Calculated properties

* Ag2BiAsO6 [R3]: LDA ρ 7.784 g/cm3, mean distance to the closest neighbouring atom 1.971 Å, lattice constant a 5.391 Å, unit-cell edge length c 15.14 Å, As-site bond length averaged over the 6 nearest neighbours 1.873 Å
* CuGa2Al3O8 [P1]: GGA-PBE ρ 4.739 g/cm3, mean distance to the closest neighbouring atom 1.863 Å, lattice constant a 3.102 Å, unit cell dimension b 5.453 Å, unit-cell edge length c 8.681 Å, Ga-site bond length averaged over the 6 nearest neighbours 2.064 Å
* Cs2InBiF6 (cesium indium bismuth fluoride) [Fm-3m]: LDA ρ 5.580 g/cm3, mean distance to the closest neighbouring atom 2.478 Å, lattice constant a 9.426 Å, In-site bond length averaged over the 6 nearest neighbours 2.480 Å
* Fe7Al2Ga2 [P-6m2]: GGA-PBE ρ 6.802 g/cm3, mean distance to the closest neighbouring atom 2.404 Å, lattice constant a 4.118 Å, unit-cell edge length c 9.715 Å, d_avg (Fe site to first-shell neighbours) 2.599 Å
* InGa4AlP6 (indium gallium aluminum phosphide) [P3m1]: GGA-PBE ρ 3.859 g/cm3, mean distance to the closest neighbouring atom 2.401 Å, lattice constant a 3.934 Å, unit-cell edge length c 19.48 Å, P-site bond length averaged over the 4 nearest neighbours 2.419 Å
* ordered CdSe0.25Te0.75 [P-4m2]: GGA-PBEsol ρ 5.794 g/cm3, mean distance to the closest neighbouring atom 2.753 Å, lattice constant a 4.535 Å, unit-cell edge length c 12.70 Å, Cd-site bond length averaged over the 4 nearest neighbours 2.769 Å
* Ba3Lu2S6 (barium lutetium sulfide) [I4/mmm]: GGA-PBEsol ρ 5.062 g/cm3, mean distance to the closest neighbouring atom 2.675 Å, lattice constant a 5.025 Å, unit-cell edge length c 24.79 Å, Lu-site bond length averaged over the 5 nearest neighbours 2.544 Å
* Hg3S2Se [P-3m1]: GGA-PBE ρ 9.119 g/cm3, mean distance to the closest neighbouring atom 2.813 Å, lattice constant a 3.991 Å, unit-cell edge length c 9.832 Å, Hg-site bond length averaged over the 6 nearest neighbours 2.828 Å
* Ba2BiTaO6 [Amm2]: r²SCAN ρ 7.481 g/cm3, mean distance to the closest neighbouring atom 2.141 Å, lattice constant a 8.312 Å, unit cell dimension b 6.339 Å, unit-cell edge length c 6.408 Å, Ba-site bond length averaged over the 3 nearest neighbours 2.767 Å
* LiAg7 [Fm-3m], -0.8% uniaxial strain along [110]: LDA ρ 10.06 g/cm3, mean distance to the closest neighbouring atom 2.792 Å, minimum first-shell coordination distance d_min of Ag 2.792 Å, distance from silver to the furthest atom in its first coordination sphere 2.816 Å, mean transverse strain ε_trans 0.272 %
* Mg3SeTe2 [P3m1]: LDA ρ 3.785 g/cm3, mean distance to the closest neighbouring atom 2.645 Å, lattice constant a 4.378 Å, unit-cell edge length c 10.76 Å, Mg-site bond length averaged over the 4 nearest neighbours 2.687 Å
* SrTi2SnO6 (strontium titanium tin oxide) [P4/mmm]: GGA-PBEsol ρ 5.573 g/cm3, mean distance to the closest neighbouring atom 2.110 Å, lattice constant a 5.512 Å, unit-cell edge length c 3.904 Å, Sr-site bond length averaged over the 12 nearest neighbours 2.750 Å